Calculated properties

Nb on Hf's site next to Zr on Hf's site in monoclinic HfO2 (P21/c) (charge 0, spin 1/2, about C1 symmetry) was studied in PBEsol on HSE06 geometries, where its summed spin population Σρ(Hf) equals 0.06 electrons, its summed spin population Σρ(Nb) equals 0.68 electrons, its summed spin population Σρ(O) equals 0.23 electrons and its summed spin population Σρ(Zr) equals 0.03 electrons.